Within DFT (PBEsol), the band of the O-H stretch of hydrogen-bonded OH bonded to Si (one mode per cell) at the reacting site after the step Zr-O-H* + HfCl4 → Zr-O-HfCl3* + HCl (earlier: ZrCl4 binds at O-H and loses Cl as HCl, then H2O replaces the grafted group's Cl with OH, releasing HCl (three times)) on (101)-oriented alpha-cristobalite SiO2 with 4.9 Q3 Si-OH surface sites per nm² (1.6 nm² surface cell) (remark: not checked against measurements; the product may have lower forms; rough, from few k-points) is found to have a total in-plane IR intensity per cell (both components added) of 1300 km/mol.
monoclinic β-Ga2O3 (C2/m) with 8.33% of the Ga atoms replaced by Mn (3.2×10²¹ cm⁻³) (neutral dopant in a periodic supercell, site coordinated by 6 O, undoped r2SCAN lattice parameters, Cs site symmetry, without SOC) was studied in HSE06 on r²SCAN geometries (remark: not checked against measurements; another form is close in energy, and other methods may prefer it), where its mag. moment/dopant equals 4 μB, its local magnetic moment of Mn equals 3.76 μB and its contribution of Mn's neighbours to the magnetic moment equals 0.08 μB.
Within rev-vdW-DF2//r²SCAN+rVV10, fluorinated cubic bixbyite Y2O3(111) (initial bridging F density 3.1 nm⁻²) at an adsorbed HF coverage of 2.1 nm⁻² (1.94 nm² supercell) is found to have a vacuum potential energy step change from the unmodified surface, relative to the deep-slab potential of -0.69 eV.
A Zn atom (neighbours O at 1.91, 2.02 and 2.03 Å; H at 1.70 Å; nearest metal Zn at 2.79 Å; 1.7 Å from the defect) at an O vacancy holding two H (charge 0; as two H on metals; the missing O was bonded to 1 Ga and 3 Zn; nearest metals Ga at 1.8 Å, Zn at 2.0 Å, Zn at 2.7 Å, Zn at 2.8 Å and Zn at 3.1 Å) in amorphous gallium zinc oxide with an atomic Ga:Zn ratio of 1:5 was studied in HSE06 on r²SCAN geometries (remark: such values missed their lab check; a learned potential made the glass), where its ⁶⁷Zn quadrupole coupling constant (C_Q) equals 18.4 MHz and its asymmetry parameter η of the electric field gradient tensor equals 0.71.